Calculated properties

With r2SCAN, we obtain for SrGaSiH (P3m1) a magnetic moment of 0.00 μB/atom.

Calculations on NaLiTe (Pnma) with r2SCAN+rVV10 yield a magnetic moment of 0.00 μB/atom.

With r2SCAN+rVV10, we obtain for Li2SiO3 (Ama2) a magnetic moment of 0.00 μB/atom.

With r2SCAN, we obtain for SnSrP (P4/nmm, no. 129) a magnetic moment of 0.00 μB/atom.

Calculations on chalcopyrite copper iron sulfide with r2SCAN+rVV10 yield a magnetic moment of 0.00 μB/atom.

Calculations on PbTh (Fm-3m, no. 225) with r2SCAN+rVV10 yield a magnetic moment of 0.00 μB/atom.

Calculations on AlPS4 (aluminum thiophosphate) (Cmcm, no. 63) with optB86b-vdW yield a magnetic moment of 0.00 μB/atom.

Calculations on AlTaO4 (aluminum tantalate) (P3_121, no. 152) with r2SCAN+rVV10 yield a magnetic moment of 0.00 μB/atom.

With r2SCAN+rVV10, we obtain for AgRb2SbI6 (R-3, no. 148) a magnetic moment of 0.00 μB/atom.

With r2SCAN, we obtain for PtYCa2 (Cmcm, no. 63) a magnetic moment of 0.20 μB/atom.

With r2SCAN, we obtain for IrO2F (C2/c, no. 15) a magnetic moment of 0.00 μB/atom.

With r2SCAN, we obtain for Pt4RuTaSi (P4/mmm, no. 123) (remark: the magnetic order is undecided) a magnetic moment of 0.09 μB/atom.

Calculations on KNaMg2H6 (Pmma) with PBEsol yield a magnetic moment of 0.00 μB/atom.

Calculations on La2BeO4 (Pnma) with r2SCAN yield a magnetic moment of 0.00 μB/atom.

With r2SCAN+rVV10, we obtain for Rb3IF2 (P-3m1, no. 164) a magnetic moment of 0.00 μB/atom.

With r2SCAN, we obtain for ZnPt3Ca2 (R-3m, no. 166) a magnetic moment of 0.00 μB/atom.